DFT results

Compound; Symmetry; Case; Functional; Result
tetragonal ZnGa2SiAs4; I-42m, no. 121; substitutional In impurity at the Ga site (In_Ga), 1 in 10; PBEsol; "calculated maximum gap around the Fermi energy 0.734 eV; calculated energy gap between occupied and unoccupied states 0.734 eV"
monoclinic InGaAl3Sb5(010) slab; Cm, no. 8; 4.4 Å film; r2SCAN; ionization potential (IP) 5.3 eV
Ag4Zn2Ga5; C2/m; (100) surface, 9.5 Å film; r2SCAN; density of states N(E) averaged over approximately EF ± 0.2 eV 0.279 states/eV per atom
hexagonal Hf6Zr2Mn; P-62m, no. 189; substitutional Ta impurity at the Zr site (Ta_Zr), 1 in 6; OFR2; density of states N(E) averaged over approximately EF ± 0.4 eV 1.129 states/eV per atom